Simulation summary

* orthorhombic lithium digermanate [Ccc2, orthorhombic]: r2SCAN optical dielectric constant calculated with r2SCAN 2.75
* trigonal Sc₈B₈N₃Cl [P3m1, trigonal]: r2SCAN enthalpy of formation -1.3 eV atom⁻¹
* SrIrO4 [Pnma]: r2SCAN modulus of rigidity (G) 28 GPa, Young's modulus (Y) 75 GPa
* monoclinic CaNa₃Cs₄SbTe₃ [C2/m, monoclinic], (001) slab: r2SCAN+D3 semilocal IP 2.19 eV, electron affinity (semilocal DFT) 0.31 eV
* monoclinic rubidium tetrathiotungstate [P2₁/m, monoclinic], (101̄) slab, against: water: HSE06, as a correction to r2SCAN+rVV10 ionization potential from the HSE06 hybrid functional 5.17 eV, E_vac − E_C (HSE06) 2.26 eV
* Sr2Pd2Zn [Immm]: r2SCAN net spin moment 0.0 μB/atom
* CoIr [Pmma]: r2SCAN B_0 274 GPa
* hexagonal Sc₃GdS₆ [P6₃/m, hexagonal]: r2SCAN calculated band-gap energy 1.8 eV
* orthorhombic RbPSeS₂ [Immm, orthorhombic]: an optimally tuned hybrid (PBE-based, with a spin-orbit correction) calculated band gap indirectness (E_dir − E_g) from the optimally tuned hybrid 0.06 eV
* orthorhombic VSbO₃ [Pnma, orthorhombic]: HSE06 calculated band-gap energy 1.6 eV
* Co2NiPt3 [P21/m], (010) surface: r2SCAN work function 4.8 eV
* trigonal Ga₂ZnMgS₅ [P3m1, trigonal]: HSE06 enthalpy of formation -1.0 eV atom⁻¹
* SrSnTe2 [P4/mmm]: r2SCAN volume 35 Å³/atom
* orthorhombic Ga₁₁NiBi₁₂O₄₈ [Cmmm, orthorhombic]: HSE06 (remark: the magnetic order is undecided) maximum local magnetic moment 2.16 Bohr magnetons, saturation magnetisation μ_0M_s 0.04 T
* trigonal Nb₂Zr₂SrBa₃O₁₂ [P3̄, trigonal], neutral Zr vacancy (V_Zr): r2SCAN vacancy-induced Δμ_tot 0.00 Bohr magnetons
* trigonal MoLu₂O₆ [P321, trigonal]: r2SCAN+U net spin moment 0.0 μB/atom